crystal	case	method	remark	log10 of the uptake rate on Cu(111) over that on HfO2 (150 °C)
bare Cu(111) as against amorphous HfO2 with 6.7 × 10¹⁴ OH/cm²	initial uptake of (cyclopentadienyl)tris(dimethylamido)hafnium after the inhibitor 2,2,6,6-tetramethyl-3,5-heptanedione (enol) (100 Pa; a layer with a one-molecule gap in each cell wherever it stays), 10 Pa precursor partial pressure	transition-state theory on rev-vdW-DF2//r2SCAN+rVV10 (no better than guessing on published processes)	this method missed its lab check on sticking probabilities; first steps on ideal surfaces, not a film's selectivity; one patch of a glass that a learned potential made; this approach missed its lab check on selectivity; uptake on Cu(111) may be too high	0.9